Calculated properties

## orthorhombic Pd<sub>3</sub>PtAu<sub>2</sub>In<sub>6</sub> (Immm)
PET-OMat-S (machine-learned potential) results
energy of formation: -0.35 eV/atom

## Ru2AlSn (P4/mmm)
PBEsol results
bulk modulus: 215 GPa

## cubic PtAg<sub>3</sub> (Pm-3m), +2% biaxial strain parallel to (111)
LDA results
lowest optical phonon at the zone centre (negative if imaginary): 112.0 cm⁻¹

## half-Heusler ScPtSb (F-43m)
PET-MAD-S 1.6 (machine-learned potential) results
mean lattice thermal conductivity at 300 K: 12.70 W/(m K)
mean lattice thermal conductivity at 300 K with a single isotope of each element: 12.78 W/(m K)